First-principles data

Within PBEsol on r²SCAN geometries, Cr on Al's site in Mo3Al in Pm-3n is found to have a local magnetic moment on Cr of 0.26 μ_B. Within r2SCAN, Cr on Ti's site in Ti5Si3 in P63/mcm (the lowest of the inequivalent sites) is found to have a local magnetic moment on Cr of 0 μ_B, a relaxation volume of -7.6 Å3, a shortest Cr-Ti interatomic distance of 2.50 angstrom and a shortest Cr-Si interatomic distance of 2.55 angstrom. Within r2SCAN, chromium on the gold sublattice at the γus configuration for (111) slip by 1/6[112̄] in Au (gold) in Fm3̄m is found to have a magnetic moment of the chromium atom on the lattice site closest to the fault of 3.86 μ_B and a magnetic moment of Cr far from the fault of 3.84 μ_B. Within optB86b-vdW on r²SCAN geometries, the point defect Cr_Ti in TiSi₂ (titanium disilicide) in Cmcm is found to have a local magnetic moment on Cr of 1.26 μ_B. Vacancy-assisted chromium migration in TiAl₃ (titanium trialuminide) in I4/mmm (starting from Cr on Al's site and a vacancy of Al, whose lowest pair has Cr moved to Ti's site) was studied in RPBE on r²SCAN geometries, where its magnetic moment of Cr at the transition state equals 2.76 μ_B. Within optB86b-vdW on r²SCAN geometries, the point defect Cr_Ni in NiSi (nickel monosilicide) in Pnma is found to have a local magnetic moment on Cr of 0.66 μ_B.